{"formula": "low quartz (silicon(IV) oxide)", "case": "C–P defect pair (C_O–P_Si), charge 0, spin 1/2, about C1 symmetry, nucleus: O with 1 P at 1.58 Å and 1 Si at 1.65 Å, 2.64 Å from the atom with the most spin", "xc": "DFT-HSE06", "isotropic hyperfine interaction with the oxygen-17 nucleus [MHz]": -7.14, "¹⁷O axial hyperfine parameter b with A∥ = a + 2b [MHz]": -5.52, "¹⁷O CQ [MHz]": -6.99, "quadrupole asymmetry parameter": 0.15, "Voronoi spin population of the atom [electrons]": 0.029, "PAW-sphere s spin population of the atom [electrons]": 0.001}